Compound & Space group & Case & Method & Total carbon spin population [electrons] & Total rhodium spin population [electrons] & Total silicon spin population [electrons] \\
\hline
4H-SiC & P63mc & interstitial Rh, 4H polytype, charge +2, spin 1/2, about Cs symmetry & HSE06 hybrid DFT & 0.28 & 0.53 & 0.18 \\